Computed values

- the reaction TaCp2* + H* → Ta(Cp)* + CpH* on N-terminated ε-TaN(10-11): rev-vdW-DF2 (remark: this method puts whole depositions too far uphill) reaction energy with each species adsorbed separately 0.49 eV
- isolated Co adatom on Cu(100) with 25% Ir in the top layer: DFT-PBEsol (remark: not checked against measurements; the adatom is partly embedded, or the surface buckles under it; the added element's arrangement is assumed) adatom migration barrier for hopping in the most favourable direction 0.629 eV
- BN (space group F-43m), Be on B's site next to C on N's site, charge -1, C3v symmetry: DFT-r2SCAN mean separation of the defect's carbon atom from 3 neighbouring boron atoms 1.541 Å, mean separation of the defect's beryllium atom from 3 neighbouring nitrogen atoms 1.622 Å, total magnetic moment (spin contribution) 1 μB
- gaseous VCp(OH), name: (cyclopentadienyl)(hydroxo)vanadium: ωB97M-V//ωB97X-D3(BJ) E(cation, optimized) − E(cation, neutral geometry) -0.14 eV
- t-phase HfO2 (P42/nmc) doped with 6.25% Gd (cation-site basis) and 3.12% F (anion-site basis), 0 GPa, Hf30Gd2O62F2 quasirandom supercell, single configuration: r²SCAN+rVV10 average Bader charge of Gd 2.23 e
- In-Ga-Zn oxide (amorphous, 1:4:1 metal atomic ratio), O atom (bonded to 2 In and 2 Ga at 1.85 to 2.20 Å), defect-free, melt-quenched sample 6: HSE06 on r²SCAN geometries (remark: such values missed their lab check; a learned potential made the glass) nuclear quadrupole coupling constant C_Q of ¹⁷O 3.75 MHz
- amorphous Ga2O3, O atom (of a hydroxyl; neighbours Ga at 1.86 Å (which has 4 O), Ga at 1.95 Å (5 O); H at 1.009 Å; 1.01 Å from the defect) at interstitial H (charge +1; as a hydroxyl; nearest metals Ga at 2.4 Å, Ga at 2.4 Å, Ga at 2.6 Å, Ga at 2.7 Å and Ga at 3.4 Å): LAK ΔSCF on r²SCAN geometries (remark: a learned potential made the glass; without the cell's charged background, about 0.2 eV higher per unit of positive charge) O 1s binding energy relative to the average for oxygen in the defect-free film 1.54 eV
- Ni2Al3 (space group P-3m1), free-standing 0.2 nm thick (11-20) film, 1 atomic layer: PBEsol on rescaled r²SCAN geometries DOS at E_F 0.855 states/(eV atom)
- SiHCl2 adsorbed on Si-terminated MnP-type RhSi(011) (axes b < a < c) precovered with 4.4 CH2CHCH2 per nm², cell cross-section 1.58 nm^2: optB88-vdW//rev-vdW-DF2 (remark: the same calculation in rev-vdW-DF2 missed its lab check on clean surfaces; the layer rearranges into a higher form than its reference, and a lower one may exist) formation energy referenced to gas-phase HCl, SiH4 and H2 -1.93 eV
- otherwise clean InP(111)A (2×2), reaction C2H5* → C2H5(g) (desorption of a radical) at a surface In atom, nothing adsorbed on one neighboring P, simulation cell of 1.80 nm²: rev-vdW-DF2//r²SCAN+rVV10 (remark: not checked against measurements; its electronic state is in doubt) E_des 0.99 eV
- Hf(cyclo[CCHCHCHCH])(NH) adsorbed on Hf/N-terminated HfN(100): rev-vdW-DF2 net Bader charge of the adsorbate -0.84 e, adsorbate-induced work function change, one adsorbate per 1.03 nm² 0.70 eV, ω_max of the adsorbate (harmonic) 3442 cm-1
- bare Si0.5Ge0.5(100)-p(2×2) with asymmetric dimers, one impact of a neutral 15 eV Ar atom, normal incidence, aimed 0.1 Å from the highest Si atom, along a line passing 0.10 Å from Si 0.9 Å below the top and 1.97 Å from Ge 3.1 Å below the top, slab at 0 K, depths measured down from the host's highest atom, negative above it: r²SCAN molecular dynamics (remark: one trajectory, not a mean) slab kinetic energy at 61.9 fs 4.07 eV, slab kinetic energy at 84.9 fs 6.90 eV, slab kinetic energy at 126.9 fs 3.25 eV, slab kinetic energy at 168.9 fs 2.92 eV, slab kinetic energy at 210.9 fs 3.35 eV, slab kinetic energy at 252.9 fs 3.87 eV
- In-Ga-Zn oxide (amorphous, 1:2:1 metal atomic ratio), O atom (bonded to 2 In and 1 Ga at 1.82 to 2.19 Å), defect-free, melt-quenched sample 8: HSE06 on r²SCAN geometries (remark: such values missed their lab check; a learned potential made the glass) nuclear quadrupole coupling constant C_Q of ¹⁷O 5.53 MHz
- a-GeO2, one H2O molecule, lowest-energy site in one cell, centered 2.5 Å from the nearest atom of the pristine glass, shortest contact H–O 2.04 Å: r²SCAN on r²SCAN+rVV10 geometries (remark: not checked against measurements; a learned potential made the glass) energy of solution from the gas phase (negative if energetically favourable) -1.16 eV
- cleavage of SiHCl3* into SiCl3* + H* on a tetragonal MoSi2(112) slab terminated by Si and pre-covered by 8.1 CO per nm², cell cross-section 1.24 nm^2: optB88-vdW//rev-vdW-DF2 (remark: the same calculation in rev-vdW-DF2 missed its lab check on clean surfaces' barriers; the surface itself rearranges; the layer rearranges into a lower form than its reference; an adsorbed state may be short-lived; the layer has a lower arrangement that the search missed; counts from the reactant's rearranged layer; the top may be too high, as its layer is in a higher form than the reactant's; may include a further rebuilding of the surface; only an estimate, as no saddle converged) E_a from the adsorbed reactant 0.72 eV
- Si vacancy with added H near the interface of amorphous SiO2 on amorphous InGaZnO4, 1.8 Å from interface 1 on the amorphous SiO2 side: TASK (remark: one site in one model; shallow levels aren't counted; the passivant doesn't stay bonded at the defect; the defect moves or rebonds away from this site; includes a wider rearrangement of the stack) energetically favored charge state with the Fermi level at the top of the valence band of amorphous InGaZnO4 1 e, equilibrium charge state at E_F = E_C in a-InGaZnO4 -3 e
- monoclinic HfO2, defect pair of a substitutional Sn impurity at the Hf site and a substitutional Ti impurity at the Hf site, charge -1, spin 1/2, about C1 symmetry, nucleus: Sn with 6 O at 2.02 to 2.20 Å, part of the defect, 3.18 Å from the atom with the most spin: DFT-HSE06 Voronoi atomic spin population ρ 0.004 electrons, s contribution to the site's PAW-sphere spin magnetisation 0.005 electrons
- bare W(100), one impact of a neutral 25 eV He atom, incident along the normal, on a line that passes 0.55 Å from W at the top and 1.49 Å from W 1.5 Å below the top, slab at 0 K, depths below the host's highest atom, negative above it: r²SCAN molecular dynamics (remark: one trajectory, not a mean) projectile depth after 13.1 fs -1.04 Å, projectile depth after 17.1 fs -1.45 Å, projectile depth after 22.9 fs -2.12 Å, projectile depth after 28.7 fs -2.83 Å, projectile depth after 32.5 fs -3.31 Å
- originally pristine α-quartz SiO2(0001) siloxane surface that has adsorbed 4.9 HF per square nanometer, removal of one surface atom as SiF4(g), 1.44 nm^2 surface supercell: HSE06//r²SCAN+rVV10 (remark: not checked against measurements; a rebuilt layer, which a real surface needn't reach; an upper bound) lowest removal energy found among the sites, with any ligands supplied by the surface 6.21 eV
- aqueous cleavage of the Si-As bond of SiH2(OH)-AsH2 (a cluster model of arsenic-doped silicon) by OH⁻ with N(CH3)4⁺, 1 M pre-complexed etchant, +3 explicit H2O, associative route: ωB97M-V/SMD//B3LYP-D4 (remark: this method missed its lab check) E_elec(RC) rel. to isolated reactants -77.8 kJ mol⁻¹, ΔE_el(separated reactants → TS1, Si–O formation + H transfer) -24.0 kJ mol⁻¹, ΔE_elec of the first intermediate (adduct) vs. separated reactants -74.3 kJ mol⁻¹, electronic energy ΔE of the second TS (rupture of the Si–As bond) measured from the separated reactants -75.8 kJ mol⁻¹, E_elec rel. to isolated reactants (2nd intermediate, bond broken, new group on centre) -107.4 kJ mol⁻¹, electronic energy ΔE of the third TS (transfer of H) measured from the isolated reactants -75.4 kJ mol⁻¹
- amorphous Ga-Zn oxide (Ga:Zn = 2:1), O atom (bonded to 2 Ga and 1 Zn at 1.79 to 1.96 Å), defect-free, quenched sample 4: HSE06 on r²SCAN geometries (remark: such values missed their lab check; a learned potential made the glass) nuclear quadrupole coupling constant C_Q of ¹⁷O 5.63 MHz
- solid Ga(C13H30N3S)(Me)2 (C13H30N3S has SMILES CC(C)(C)N=S(C)(=NC(C)(C)C)[N-]C(C)(C)C), molecular crystal, space group P21/c, 8 formula units per primitive cell, hypothetical packing copied from the Al analogue, an ordered model of a disordered crystal: r²SCAN+rVV10//rev-vdW-DF2 (remark: the same calculation in rev-vdW-DF2 missed its lab check on differences between like compounds) static sublimation energy without vibrational contributions 112.8 kJ mol⁻¹, enthalpy of sublimation at 298 K, estimated as the static sublimation energy minus 2RT 107.8 kJ mol⁻¹
- missing O atom near the interface of amorphous ZrO2 with amorphous Al2O3, d = 0.1 Å from interface 1 into a-Al2O3, first shell 2 Al / 1 Zr: DFT-HSE06 (remark: one site in one model) total spin magnetization in charge state +2 0.00 μB, nearest Al–Al spacing across the vacancy for q = +2 2.62 Å
- Al-doped tetragonal ZrO2 (P42/nmc) with 12.5% cation-site substitution, 3.12% of O sites vacant for charge compensation, and clustered dopants on neighbouring sites, Zr28Al4O62 periodic cell, no epitaxial constraint, relaxed lattice: DFT-r2SCAN (remark: the same calculation in r2SCAN+rVV10 missed its lab check) relative energy with respect to the ferroelectric Pca2_1 phase -10.3 meV per formula unit